Computed values

Calculations on the (010) surface of CsAu2P in Cmcm (14.4 Å film) with MACE-MPA-0 (machine-learned potential) yield a specific surface energy of 0.16 J/m2.
Calculations on Li2PbS2Se in Cmc21 with GGA-PBEsol yield a V/N of 23.7 Å³ per atom.
With SevenNet-l3i5 (machine-learned potential), we obtain for TiV2Si6 in C222, no. 21 a wavenumber of the lowest-lying optical phonon at the Brillouin zone centre (negative if imaginary) of 110.9 cm⁻¹.
Calculations on Cd5S3Te2 in Imm2, no. 44 with MS-B86bl yield a calculated minimum direct band gap of 0.551 eV.
With GGA-PBEsol, we obtain for the Ga5AlN3As3(10-10) surface in P31m, no. 157 (10.7 Å slab) a conduction band minimum below the vacuum level of 4.30 eV.
Calculations on a La-on-Sr substitution in orthorhombic SrCuO2 (1 in every 8 substituted) with GGA-PBEsol yield a substitutional energy of -1.43 eV.
Calculations on the RhNi3(0001) surface in P6_3/mmc, no. 194 (6.1 Å slab) with r²SCAN yield a work function of 5.01 eV.
Calculations on a slab cut parallel to the (110) plane of TiFe2Rh (approximately 8 Å thick) with GGA-PBEsol (remark: doubtful) yield a cell parameter a of 4.161 Å, a b lattice parameter of 5.885 Å, a mean NN distance of 2.477 Å and a thickness d from the bottommost to the topmost atom of 6.317 Å.
Calculations on an ultrathin sheet of N2SI2 in P2_1/c, no. 14 (1 monolayer) with HSE06+D3(BJ) yield a conduction band minimum below the vacuum level of 3.44 eV.
Calculations on Hf4ZrS10 in P-3m1, no. 164 with r2SCAN+D3(BJ) yield a calculated largest Eg near the Fermi energy of 1.207 eV and a calculated HOMO-LUMO energy gap ΔEHL of 1.207 eV.
With HISS, we obtain for L12 AuCu3 in Pm-3m an electronic DOS in a window of about ±0.4 eV centered on the Fermi energy of 0.211 states/eV per atom.
With GGA-PBEsol, we obtain for Mg2Cd2ZnS5 in Imm2, no. 44 a formation enthalpy of -0.98 eV per atom.